{"formula": "an O vacancy with added Cl near the interface of amorphous SiO2 on amorphous InGaZnO4 (model 2)", "case": "0.5 Å into the amorphous InGaZnO4 from interface 2", "xc": "HSE06 hybrid DFT", "remark": "one site in one model; shallow levels aren't counted; includes a wider rearrangement of the stack", "stable charge state q for any EF in the a-InGaZnO4 gap [e]": 1}
{"formula": "V_O–F complex near the a-Al2O3/a-InGaZnO4 interface", "case": "0.6 Å deep in a-Al2O3, measured from interface 1", "xc": "r2SCAN meta-GGA", "remark": "one site in one model; shallow levels aren't counted", "stable charge state q for any EF in the a-InGaZnO4 gap [e]": 1}